DFT results

Q: What does DFT (r2SCAN) give for the (110) surface of fluorite CaF₂ (terminated by CaF₂ over CaF₂, from the bulk band edges)?
A: The ionization energy is 7.62 eV.
When CaF2 (Fm-3m) is measured, the ionisation energy is 11.96 eV (printed as work function, Fermi energy plus half the gap).

Task: estimate the DFT (r2SCAN) result for the (001) surface of monoclinic BaBiO₃ in No. 12 (terminated by half a plane of Bi over 2 O, from the bulk band edges).
Answer: ionization energy 3.53 eV

Task: estimate the DFT (r2SCAN) result for the (010) surface of CaMgB₁₄ in No. 74 (terminated by B over B and 3 B, from the bulk band edges).
Answer: ionization energy 4.86 eV

Q: What does hybrid DFT (HSE06) give for the (100) surface of Sr₃SiO₅ in No. 140 (terminated by Sr over 2 O, from the bulk band edges) (remark: The ionisation energy lies outside the usual range, so it may be wrong)?
A: The ionization energy is 2.39 eV.

Task: estimate the hybrid DFT (HSE06) result for the (001) surface of C₈H₁₀K₄O₁₃ in No. 5 (terminated by H over KO₂, from the bulk band edges).
Answer: ionization energy 6.82 eV

Q: What does r2SCAN+rVV10 give for the (11-1) surface of K2RuCl6 in C2/m (ending in KCl2 over Cl, from the bulk band edges)?
A: The ionization energy is 5.92 eV.

Task: estimate the hybrid DFT (HSE06) result for the (010) surface of InAl₄Sb₅ in No. 44 (terminated by AlSb over InSb, from the bulk band edges).
Answer: ionization energy 5.03 eV

Task: estimate the hybrid DFT (HSE06) result for the (001) surface of Cr₂XeF₁₀ in No. 2 (terminated by F over CrF, F, F, Xe and F, from the bulk band edges).
Answer: ionization energy 9.50 eV

Task: estimate the hybrid DFT (HSE06) result for the (010) surface of MgZn₂Te₃ in No. 9 (terminated by MgZnTe₂ over ZnTe, from the bulk band edges).
Answer: ionization energy 5.82 eV

Task: estimate the hybrid DFT (HSE06) result for the (100) surface of KAuS₅ in No. 72 (terminated by 4 S over S, from the bulk band edges).
Answer: ionization energy 6.29 eV

Q: What does DFT (r2SCAN) give for the (001) surface of Sc2WO6 in P42/mnm (ending in Sc over 2 O, from the bulk band edges)?
A: The ionization energy is 4.75 eV.

Q: What does DFT (r2SCAN) give for the (101̄0) surface of Ba₂Mg₁₂Sn₇ in No. 147 (terminated by Mg over Sn and Ba, from the bulk band edges)?
A: The ionization energy is 3.04 eV.

Q: What does hybrid DFT (HSE06) give for the (110) surface of Ag₂CdSiTeS₃ in No. 8 (terminated by half a plane of Te over Ag, from the bulk band edges)?
A: The ionization energy is 6.21 eV.

Q: What does hybrid DFT (HSE06) give for the (110) surface of LaMoO₄F in No. 12 (terminated by half a plane of O over half a plane of O and Mo, from the bulk band edges)?
A: The ionization energy is 9.46 eV.

Task: estimate the DFT (r2SCAN) result for the (101̄0) surface of LiMg₄Ru₂H₁₃ in No. 194 (terminated by half a plane of Mg₄H₆ over 4 H, from the bulk band edges).
Answer: ionization energy 5.32 eV

Q: What does hybrid DFT (HSE06) give for the (10-1) surface of Ga2Se5 in C2/m (ending in half a plane of Se over Se and Se, from the bulk band edges)?
A: The ionization energy is 5.73 eV.

Task: estimate the hybrid DFT (HSE06) result for the (112̄0) surface of Cu₃TeS₃Cl in No. 160 (terminated by half a plane of S over Cu, from the bulk band edges).
Answer: ionization energy 6.02 eV

Task: estimate the hybrid DFT (HSE06) result for the (010) surface of As₂S₃O₁₂ in No. 14 (terminated by O (out of AsO₃) over SO (out of SO₄), O (out of SO₃), AsO₂ (out of AsO₃), half a plane of As₂O₂, O (out of AsO₃), SO, SO₂ (out of SO₃), 3 O (out of SO₄), SO₄, SO₃, SO, AsO₂ (out of AsO₃) and As₂O₂, from the bulk band edges).
Answer: ionization energy 9.52 eV

Task: estimate the DFT (r2SCAN) result for the (101) surface of Ti2Pt2GaSb in I-42d (ending in Pt over TiSb, Pt and TiGa, from the bulk band edges).
Answer: ionization energy 4.67 eV

Q: What does hybrid DFT (HSE06) give for the (213̄4) surface of Y₃ScO₆ in No. 148 (terminated by YO over YO and O, from the bulk band edges)?
A: The ionization energy is 6.24 eV.

Task: estimate the hybrid DFT (HSE06) result for the (011) surface of Ba₃Si₂B₆O₁₆ in No. 2 (terminated by O over BO₂, from the bulk band edges).
Answer: ionization energy 7.75 eV

Task: estimate the hybrid DFT (HSE06) result for the (101̄) surface of C₁₃H₁₄Cl₂N₂Pb in No. 11 (terminated by Pb over 2 H, from the bulk band edges).
Answer: ionization energy 5.85 eV

Q: What does r2SCAN+rVV10 give for the (01-18) surface of Cd2TeSe in R3m (ending in Cd2TeSe over Cd2TeSe, from the bulk band edges)?
A: The ionization energy is 5.49 eV.

Task: estimate the DFT (r2SCAN) result for the (101) surface of Cu₄P₃Se₄ in No. 2 (terminated by CuSe over P, from the bulk band edges).
Answer: ionization energy 5.25 eV

Q: What does hybrid DFT (HSE06) give for the (101) surface of Li2CuW2O8 in P-1 (ending in Li over O and O, from the bulk band edges)?
A: The ionization energy is 7.46 eV.

Task: estimate the r2SCAN+rVV10 result for the (11-20) surface of Cd5SeS4 in R3m (ending in Cd5SeS4 over Cd5SeS4, from the bulk band edges).
Answer: ionization energy 6.02 eV

Task: estimate the DFT (r2SCAN) result for the (331) surface of FeN in No. 216 (terminated by Fe over N, from the bulk band edges).
Answer: ionization energy 4.14 eV

Task: estimate the hybrid DFT (HSE06) result for the (110) surface of DyAlO₃ in No. 62 (terminated by O over half a plane of O and Dy, from the bulk band edges) (remark: 4f levels left out).
Answer: ionization energy 7.79 eV

Task: estimate the hybrid DFT (HSE06) result for the (110) surface of Ba₂Al₂S₅ in No. 15 (terminated by S over Ba, from the bulk band edges).
Answer: ionization energy 5.98 eV

Task: estimate the r2SCAN+rVV10 result for the (101̄4) surface of CaIn₂As₂ in No. 166 (terminated by In over As, from the bulk band edges).
Answer: ionization energy 3.49 eV

Task: estimate the DFT (r2SCAN) result for the (010) surface of Ba₅Nb₂O₁₀ in No. 36 (terminated by half a plane of Ba over half a plane of Ba and O, from the bulk band edges).
Answer: ionization energy 4.15 eV

Q: What does hybrid DFT (HSE06) give for the (110) surface of CsGaTe₂ in No. 15 (terminated by GaTe₂ over CsTe, from the bulk band edges)?
A: The ionization energy is 4.96 eV.